- W(110) + (2×1)-O(3-fold hollow) at θ = 1/2, bis(ethylcyclopentadienyl)ruthenium adsorbed on a full inhibitor layer of aniline (bound by aniline → C6H6N* + ½ H2; 3.5 per nm²), 1.70 nm² surface unit cell: optB88-vdW//r2SCAN+rVV10 (remark: not checked against measurements) molecular adsorption energy (negative if bound) -0.66 eV
- monoclinic HfO<sub>2</sub>(-111) hydroxylated to 2.3 OH/nm² at terminal sites and 2.3 OH/nm² at bridging sites, tricarbonyl(2,3-dimethylbutadiene)ruthenium adsorbed, 1.31 nm² surface unit cell: rev-vdW-DF2//r2SCAN+rVV10 (remark: not checked against measurements) molecular adsorption energy (negative if bound) -0.81 eV
- TiN(111) covered by a complete O layer continuing the N sublattice, with H on one third of the O atoms, bis(acetylacetonato)dioxomolybdenum adsorbed, 1.62 nm² surface unit cell: RPBE//r2SCAN+rVV10 (remark: not checked against measurements; includes a rearrangement of the surface) molecular adsorption energy (negative if bound) -0.07 eV
- bare Ru(0001) slab, (2,4-dimethylpentadienyl)(ethylcyclopentadienyl)ruthenium adsorbed on a full inhibitor layer of ethanol (bound by EtOH → C2H5O* + ½ H2; 5.7 per nm²), less one molecule per cell,, 1.57 nm² surface unit cell: r2SCAN+rVV10 (remark: not checked against measurements) molecular adsorption energy (negative if bound) -0.64 eV
- disordered RuO2 layer on Ru(0001), with 3.8 OH per nm² (a model of ruthenium's native oxide), tetrakis(dimethylamido)titanium adsorbed, 1.57 nm² cell: optB88-vdW//r2SCAN+rVV10 (remark: not checked against measurements; includes a change of the surface's moments; includes a rearrangement of the surface; its electronic state is in doubt; one patch of a glass that a learned potential made) molecular adsorption energy (negative if bound) -3.02 eV
- amorphous SiO<sub>2</sub> with 4.1×10¹⁴ OH/cm², tetrakis(dimethylamido)hafnium adsorbed on a full inhibitor layer of (dimethylamino)dimethyl(octyl)silane (bound by SiMe2(nOct)(NMe2) + H* → SiC10H23* + C2H7N; 2.8 per nm²), 1.45 nm² surface unit cell: ωB97M-V//r2SCAN+rVV10 (remark: not checked against measurements; one patch of a glass that a learned potential made; the slab has a lower form) molecular adsorption energy (negative if bound) -1.16 eV
- amorphous Si3N4 with 4.3 NH2 and 4.3 NH per nm², carrying the product of N-H* + Ru(acac)3 → N-Ru(acac)2* + Hacac, H2 adsorbed, 2.33 nm² surface unit cell: optB88-vdW//r2SCAN+rVV10 (remark: not checked against measurements; one patch of a glass that a learned potential made; the slab has a lower form) molecular adsorption energy (negative if bound) -0.11 eV
- bare Cu(100) slab, (cyclopentadienyl)tris(dimethylamido)hafnium adsorbed, 1.01 nm² surface unit cell: r2SCAN+rVV10 (remark: crowded by its periodic images; the adsorbed molecule has a nearly broken bond) molecular adsorption energy (negative if bound) -1.89 eV
- hydroxylated (0001) face of hexagonal wurtzite ZnO with OH in bridging positions at 5.6 groups per nm², tricarbonyl(trimethylenemethane)ruthenium adsorbed on a full inhibitor layer of (dimethylamino)trimethylsilane (bound by SiMe3(NMe2) + H* → SiC3H9* + C2H7N; 2.8 per nm²), less one molecule per cell,, 1.44 nm² surface unit cell: ωB97M-V//r2SCAN+rVV10 (remark: not checked against measurements; the polar slab has an unscreened field) molecular adsorption energy (negative if bound) -0.90 eV
- bare Mo(110) slab, MoOF4 adsorbed on a full inhibitor layer of acetic acid (bound by AcOH → C2H3O* + O* + ½ H2; 3.9 per nm²), 1.54 nm² surface unit cell: rev-vdW-DF2//r2SCAN+rVV10 (remark: not checked against measurements) molecular adsorption energy (negative if bound) -1.36 eV
- silicon (100) surface, 2×1 dimer reconstruction, with one hydrogen atom on each dimer atom, bis(acetylacetonato)dioxomolybdenum adsorbed, 2.36 nm² surface unit cell: ωB97M-V//r2SCAN+rVV10 (remark: not checked against measurements) molecular adsorption energy (negative if bound) -0.94 eV
- amorphous MoO<sub>3</sub> with an OH density of 4.1 nm⁻², as a model of native Mo oxide, MoO2Cl2 adsorbed on a full inhibitor layer of ethanol (bound by EtOH + OH* → C2H5O* + H2O; 3.4 per nm²), less one molecule per cell,, 1.46 nm² surface unit cell: ωB97M-V//r2SCAN+rVV10 (remark: not checked against measurements; one patch of a glass that a learned potential made) molecular adsorption energy (negative if bound) -0.72 eV
- NH<sub>2</sub>/NH<sub>3</sub>-terminated AlN(0001) (75%/25% of top-layer Al sites) after N-H* + MoOF<sub>4</sub> → N-MoOF<sub>3</sub>* + HF, H2 adsorbed, 1.00 nm² surface unit cell: HSE06-D3(BJ)//r2SCAN+rVV10 (remark: not checked against measurements; the polar slab has an unscreened field; the precursor's own reaction is doubtful; the reference surface relaxed to a lower form) molecular adsorption energy (negative if bound) -0.07 eV
- bare Co(0001), HfCl4 adsorbed on a full inhibitor layer of trimethoxy(propyl)silane (bound by Si(nPr)(OMe)3 → SiC6H15O3* + ½ H2; 1.4 per nm²), less one molecule per cell,, 1.47 nm² cell: optB88-vdW//r2SCAN+rVV10 (remark: not checked against measurements; the inhibitors move aside, over an unknown barrier) molecular adsorption energy (negative if bound) -2.20 eV
- amorphous Al<sub>2</sub>O<sub>3</sub> with 7.2×10¹⁴ OH/cm², bis(tert-butylimido)bis(dimethylamido)molybdenum adsorbed on a full inhibitor layer of acetic acid (bound by AcOH + OH* → C2H3O2* + H2O; 5.4 per nm²), 1.11 nm² surface unit cell: HSE06-D3(BJ)//r2SCAN+rVV10 (remark: not checked against measurements; crowded by its periodic images; one patch of a glass that a learned potential made; the reference layer relaxed to a lower form; the slab has a lower form) molecular adsorption energy (negative if bound) -0.88 eV
- hydroxylated m-ZrO<sub>2</sub>(-111) surface (4.5 bridging OH/nm²), MoO2Cl2 adsorbed on a full inhibitor layer of butanethiol (bound by BuSH + OH* → C4H9S* + H2O; 3.0 per nm²), 1.33 nm² surface unit cell: optB88-vdW//r2SCAN+rVV10 (remark: not checked against measurements) molecular adsorption energy (negative if bound) -2.03 eV